| formula | symmetry | functional | shear modulus [GPa] | Young's modulus [GPa] |
|---|---|---|---|---|
| Li2Sn4B9N9Se8 | P3m1 | r2SCAN+rVV10 | 39 | 99 |
| GeSeS | No. 2 | r2SCAN+D4 | 8 | 20 |
| CsGaPo2 | I4/mcm | r2SCAN | 9 | 22 |
| AuScHf₂N₂ | No. 194 | LDA | 109 | 279 |
| La₄Ni₃O₁₂ | No. 12 | r2SCAN | 63 | 166 |
| AgInGeS₄ | No. 82 | r2SCAN | 19 | 48 |
| YAl2 | P63/mmc | r2SCAN | 68 | 160 |
| Ba₂Sr₂Ni₈V₇SiO₃₂ | No. 1 | r2SCAN+U | 53 | 136 |
| Nb₄Al₄Si₄C₁₁ | No. 166 | r2SCAN | 170 | 410 |
| La₁₆Ni₇VO₂₄F₁₆ | No. 1 | r2SCAN+U | 47 | 122 |
| NaTi₃Ru₃AlTe | No. 119 | PBEsol | 50 | 126 |
| Cu2SnP | R-3m | r2SCAN | 15 | 41 |
| La₅NSe₄ | No. 87 | r2SCAN | 39 | 100 |
| Sc5Os4In | P4/m | r2SCAN | 73 | 189 |
| Al5Mo7N14 | C2221 | r2SCAN | 205 | 497 |
| Ca3Co4Si4 | I-43m | r2SCAN | 62 | 158 |
| BiNiO₄ | No. 109 | r2SCAN | 52 | 141 |
| Pt₄Si₇ | No. 62 | r2SCAN | 63 | 165 |
| SnGe₄O(AsO₄)₆ | No. 148 | r2SCAN+rVV10 | 41 | 98 |
| Zr2Fe3Pd | R-3m | r2SCAN | 67 | 174 |
| Ca₃Lu₂Ge₅ | No. 62 | r2SCAN | 47 | 113 |
| CaCoZr₂O₆ | No. 148 | r2SCAN | 48 | 131 |
| Cd(OH)Cl | P-3m1 | r2SCAN | 11 | 29 |
| Li₂ScGe₂ | No. 139 | r2SCAN | 37 | 91 |
| BaHgSe₂ | No. 36 | r2SCAN+rVV10 | 16 | 42 |
| CaPa2CO4 | R-3m | r2SCAN | 71 | 184 |
| La₆Cu₇Sb₈ | No. 146 | r2SCAN | 37 | 96 |
| MgCdGe₂AsP₃ | No. 1 | r2SCAN+rVV10 | 35 | 90 |
| Sc₄Mg₂HfTaAs₈ | No. 65 | r2SCAN | 60 | 149 |
| Ba₃Sc₂Cu₆In₂O₅ | No. 25 | PBEsol | 41 | 104 |
| BiGaHf₂Ti₄O₁₆ | No. 2 | r2SCAN+rVV10 | 82 | 214 |
| Rh₃SbTe₂ | No. 63 | r2SCAN+rVV10 | 48 | 129 |